Computed values

| Formula | Symmetry | Case | Method | Remark | Result |
|---|---|---|---|---|---|
| Mo(110) (clean) | - | band of the Si-F stretch of F bonded to Si (one mode per cell) at the reacting site before the step F* + SiF3* → SiF4 (earlier: SiF4 dissociates at its bond to F), lateral cell size 1.1 nm² | rev-vdW-DF2 | not checked against measurements | infrared intensity (per cell, field normal to the surface) 86 km/mol |
| an extra Zn atom in amorphous W4N | - | relaxed from the largest voids, mean over sites | RPBE on r2SCAN geometries | the same calculation in r2SCAN missed its lab check; a learned potential made the glass; single hops understate the barrier to diffusion | barrier of the easiest single hop 1.85 eV; solution energy at the easiest hop's saddle (against bulk Zn) 2.81 eV |
| m-HfO2 | - | Cu in an interstitial position next to S substituting for O, charge +2, spin 1/2, on the O site with 3 Hf at a mean 2.08 Å, about C1 symmetry, nucleus: O with 1 Cu at 1.95 Å and 3 Hf at 2.14 to 2.18 Å, 1.95 Å from the atom with the most spin | HSE06 | - | net p spin on the atom (in its PAW sphere) 0.074 electrons |
| Si2W | I4/mmm | P bound to the W vacancy, P adjacent to 7 Si and 1 W, including the cost of creating the W vacancy, relative to gas-phase P2 and pure tungsten | r2SCAN+rVV10 on rescaled r2SCAN geometries | not checked against measurements; vacancy energies converge slowly with the cell's size in this crystal | solution energy (without zero-point energy) 4.31 eV; solution energy (with zero-point energy from r2SCAN) 4.34 eV |
| zinc-blende ZnS(110), with one H2S for each top Zn, a third of them split into SH and H | - | band of the skeletal bend at Mo bonded to Cl, two O and S (one mode per cell) at the reacting site after the step S-H* + MoO2Cl2 → S-MoO2Cl* + HCl, 1.2 nm² cell | PBEsol | not checked against measurements; the product may have lower forms; rough, from few k-points | infrared intensity (per cell, summed over both in-plane directions) 1.5 km/mol |
| Y-substituted polar orthorhombic ZrO2 with Y on 12.5% of cation sites and 3.12% of the O sites vacant to compensate it | - | (001) film, +2% biaxial strain, one Zr28Y4O62 SQS, lowest-barrier unconstrained switching path found, 32 f.u. | r2SCAN | not checked against measurements; a more distorted form of the stress-free polar phase is lower | switching barrier 14.5 meV per formula unit |
| B1-phase AlN with Be occupying 4.17% and Si occupying 4.17% of cation sites | - | fully relaxed Al44Be2Si2N48 supercell, one special quasi-random structure | LDA | not checked against measurements | lattice constant a 3.998 Å |
| monoclinic Ga2O3 | - | Se substituting for O, O site type: 3 × Ga at mean 1.91 Å, spin polarization 0 μB at q = +2 and 1 μB at q = +1 | HISS | a lower electronic state was found; one charge is never the lowest (negative U); one vibration describes it poorly; from an extrapolated curve; such barriers missed their lab check, and real ones can be far lower | classical capture barrier from the configuration-coordinate curves (electron capture at charge +2) 0.02 eV |
| the aqueous cleavage of the Si-Si bond of SiH2(OH)-SiH3 (a cluster model of silicon) by water (helped by NH3) | - | 3 further explicit waters, etchant at 1 mol/L, associative path | PBE0-D3(BJ)/SMD//B3LYP-D4 | this method missed its lab check; the change with temperature is unreliable | log10 of the Eyring rate per bond in s⁻¹ (80 °C, 1 mol/L of etchant) 3.6 |
| the reaction Hf(MeCp)(NH)* → Hf(MeCp)N* + H* on Hf/N-terminated HfN(100) | - | - | optB88-vdW//rev-vdW-DF2 | the same calculation in rev-vdW-DF2 missed its lab check; the barrier may be too low, as DFT didn't follow the whole path | activation barrier from the adsorbed reactant 1.03 eV |
| regular Si-N bond in the near-interface region between nitrided SiO2 and the polar faces of 4H-SiC | - | 0.3 Å into the amorphous SiO2 from interface 1, the Si face, (0001), of 4H-SiC against nitrided SiO2, total charge 0, reaction: among the atoms of Si-N + HCl, a step that breaks Si-C and Cl-H and forms Si-Cl, Si-C and N-H | HISS | one path at one site in one model; a more direct path may be much lower; more than one step, with one saddle converged; not checked against measurements | energy of the transition state relative to the neutral site alone and HCl in the gas 2.29 eV |
| Cu | Fm-3m | cleavage fracture on a (100) plane decorated with Ga_Cu substitutional defects, gallium sheet concentration 3.92/nm², equivalent to 1 in every 4 primitive planar cells, neutral supercell, split at an interlayer distance of 1.79 Å | RPBE on rescaled r2SCAN geometries | not checked against measurements | relaxed work of separation (both faces together) 2.29 J/m² |